Simulation summary

Formula; Symmetry; Functional; Inverse range of the screening [Å⁻¹]
Nb2O5; Pmmn, #59; a fit to the RPA's screening (on r²SCAN's bands); 1.31
Hg2CuBS4; I-4, #82; a fit to the RPA's screening (on r²SCAN's bands); 1.29
AlZnRbF6; Pnma, #62; a fit to the RPA's screening (on r²SCAN's bands); 1.46
AlIn2N3; Cmc21, #36; a fit to the RPA's screening (on r²SCAN's bands); 1.35
AuBiS2; P3121, #152; a fit to the RPA's screening (on r²SCAN's bands); 1.25
zinc-blende ZnTe; -; a fit to the RPA's screening (on r²SCAN's bands); 1.17
MgSO4; R-3c, #167; a fit to the RPA's screening (on r²SCAN's bands); 1.42
Be3ZnTe4; I-42m, #121; a fit to the RPA's screening (on r²SCAN's bands); 1.21